Simulation summary

RPBE-D3//r2SCAN+rVV10 predicts that XeF2(ads) on dehydrated amorphous SiO2, 1.4 free OH per 100 Å², strained Si exposed (coverage 0.69 per nm², intact) (remark: the same calculation in r2SCAN+rVV10 missed its lab check; one small patch, and a learned potential made the glass; the surface is metastable, as it has a lower form; at best metastable, as a reacted form is lower in r2SCAN+rVV10) has a binding energy to the surface (negative if bound) of -0.62 eV.

ωB97M-V//r2SCAN+rVV10 predicts that CH2F2 adsorbed on Si(100)-(2×1), with one Cl on each dimer atom (coverage 0.85 per nm², intact) (remark: not checked against measurements) has a binding energy to the surface (negative if bound) of -0.18 eV.

RPA@PBEsol//r2SCAN+rVV10 gives MoO2Cl2 adsorbed on amine-functionalized monoclinic HfO2(001) with bridging NH2 and bridging OH at 3.8 and 3.8 per nm², respectively (coverage 0.95 per nm², intact) (remark: not checked against measurements; the surface is metastable, as it has a lower form) a binding energy to the surface (negative if bound) of -1.70 eV.